## La4Co2SiGe3 (space group Cm)
PET-OMat-S (machine-learned potential) results
VRH shear modulus G: 28.18 GPa
E_Hill: 74.56 GPa
highest Γ-point phonon frequency of the simulation cell: 317.3 cm^-1
excess enthalpy over a mechanical mixture of C2/m La2CoGe2 and C2/m La2CoSi2: -9.064 meV atom⁻¹
isotropic Poisson ratio (VRH): 0.323
polycrystalline longitudinal sound velocity: 4.037 km s⁻¹

## monoclinic AsPTe3 (space group C2/m)
PET-MAD-S 1.6+D3(BJ) (machine-learned potential) results
VRH shear modulus G: 19.38 GPa
E_Hill: 49.37 GPa
highest Γ-point phonon frequency of the simulation cell: 259.1 cm^-1
isotropic Poisson ratio (VRH): 0.274

## trigonal francium potassium chloride Fr2KCl3 (space group P-3m1)
PBEsol results
VRH shear modulus G: 6.87 GPa
E_Hill: 17.90 GPa
C11: 22.69 GPa
C12: 9.00 GPa
C13: 12.82 GPa
C33: 21.56 GPa

## Li4V4Os4SnPb3 (space group P-43m)
PET-MAD-S 1.6+D3(BJ) (machine-learned potential) results
VRH shear modulus G: 11.53 GPa
E_Hill: 33.80 GPa
highest Γ-point phonon frequency of the simulation cell: 408.7 cm^-1
excess enthalpy over a mechanical mixture of F-43m LiVOsSn and F-43m LiVOsPb: -1.691 meV atom⁻¹
isotropic Poisson ratio (VRH): 0.465
polycrystalline longitudinal sound velocity: 3.875 km s⁻¹

## HfNb3Mo2N6 (space group P3m1)
PET-OMAD-S (machine-learned potential) results
VRH shear modulus G: 152.4 GPa
E_Hill: 391.2 GPa
C11: 488.0 GPa
C12: 202.5 GPa
C13: 205.0 GPa
C33: 504.0 GPa

## La3AlS6 (space group R3)
r2SCAN results
VRH shear modulus G: 21.88 GPa
E_Hill: 58.59 GPa
excess enthalpy over a mechanical mixture of R-3c La2S3 and R-3c Al2S3: 75.77 meV atom⁻¹
isotropic Poisson ratio (VRH): 0.339
polycrystalline longitudinal sound velocity: 4.659 km s⁻¹
speed of sound (shear waves, polycrystal): 2.300 km s⁻¹

## orthorhombic hafnium tantalum germanide HfTaGe (space group Pnma)
MACE-MPA-0 (machine-learned potential) results
VRH shear modulus G: 92.08 GPa
E_Hill: 236.3 GPa
highest Γ-point phonon frequency of the simulation cell: 241.8 cm^-1
isotropic Poisson ratio (VRH): 0.283
polycrystalline longitudinal sound velocity: 4.781 km s⁻¹
speed of sound (shear waves, polycrystal): 2.630 km s⁻¹

## orthorhombic MgCdZr6 intermetallic (space group Cmmm)
SevenNet-0 (machine-learned potential) results
VRH shear modulus G: 8.98 GPa
E_Hill: 26.10 GPa
highest Γ-point phonon frequency of the simulation cell: 227.3 cm^-1
excess enthalpy over a mechanical mixture of I4/mmm MgZr3 and I4/mmm CdZr3: 6.838 meV atom⁻¹
isotropic Poisson ratio (VRH): 0.453
polycrystalline longitudinal sound velocity: 4.080 km s⁻¹

## hexagonal calcium iridium aluminum silicide Ca3IrAl3Si2 (space group P-62m)
PET-OMAD-S (machine-learned potential) results
VRH shear modulus G: 59.10 GPa
E_Hill: 140.9 GPa
C11: 134.0 GPa
C12: 28.40 GPa
C13: 53.69 GPa
C33: 156.0 GPa

## monoclinic Sc5SiTe5 (space group C2/m)
MACE-MPA-0 (machine-learned potential) results
VRH shear modulus G: 35.50 GPa
E_Hill: 86.06 GPa
isotropic Poisson ratio (VRH): 0.212
polycrystalline longitudinal sound velocity: 4.400 km s⁻¹
speed of sound (shear waves, polycrystal): 2.660 km s⁻¹
θ_D from elastic constants: 292.5 K

## rhombohedral SbP3 (space group R3)
LDA results
VRH shear modulus G: 17.42 GPa
E_Hill: 46.03 GPa
C11: 73.16 GPa
C12: 39.18 GPa
C13: 30.39 GPa
C33: 50.30 GPa

## Sr2Ca2Pt2Pd (space group R3m)
PET-OMat-S (machine-learned potential) results
VRH shear modulus G: 18.35 GPa
E_Hill: 48.48 GPa
highest Γ-point phonon frequency of the simulation cell: 175.6 cm^-1
excess enthalpy over a mechanical mixture of R-3m Ca4Pt2Pd and R-3m Sr4Pt2Pd: 20.13 meV atom⁻¹
isotropic Poisson ratio (VRH): 0.321
polycrystalline longitudinal sound velocity: 3.234 km s⁻¹